{"compound": "monoclinic hafnia", "space_group": "P21/c", "system": "Tc-for-Hf substitution, total magnetization (μB): 1 for q = -4, 0 for q = -5", "method": "DD-r²SCAN + one-dimensional multiphonon theory with HSE06 coupling", "remark": "one charge is never the lowest (negative U); the repulsion is overstated; such values missed their lab check badly, and real capture can be far faster", "direct multiphonon capture cross-section at 300 K (electron capture at charge -4) [cm²]": 1e-21}
{"compound": "4H-silicon carbide", "space_group": "P63mc", "system": "F_C, C(h) site, total magnetization 1 μ_B (q = 0) and 0 μ_B (q = -1), metastable structure at q = 0", "method": "r²SCAN + one-dimensional multiphonon theory with HSE06 coupling", "remark": "such values missed their lab check badly, and real capture can be far faster", "direct multiphonon capture cross-section at 300 K (electron capture at charge 0) [cm²]": 3.4e-15}